Formula & Space group & Method & Result \\
\hline
tetragonal antimony(III) oxyfluoride (SbOF) & P4$_1$ & r2SCAN+rVV10 & magnetic moment 0.00 μB/atom \\
monoclinic LiWO$_2$N & Cc & DFT-r2SCAN & electronic permittivity 6.41 \\
tetragonal Sr$_3$Ag$_2$O$_4$Cl$_2$ & I4/mmm & DFT-r2SCAN & magnetic moment 0.00 μB/atom \\
tetragonal CaTeI & P4/nmm & r2SCAN+rVV10 & magnetic moment 0.00 μB/atom \\